With MACE-MPA-0 (machine-learned potential), we obtain for InBiS3 (space group Pnma) a volume of 25.0 Å³ per atom.
With DFT (PBEsol), we obtain for CsAcTeSe (space group R3m) a volume of 40.8 Å³ per atom.
Calculations on NbTi₅C₆ (space group P3̄m1, #164) (uniaxial strain ε = +3% along [0001]) with GFN1-xTB (tight binding) yield a volume of 9.5 Å³ per atom.
With rSCAN, we obtain for YScZnAg (space group F-43m) a volume of 21.3 Å³ per atom.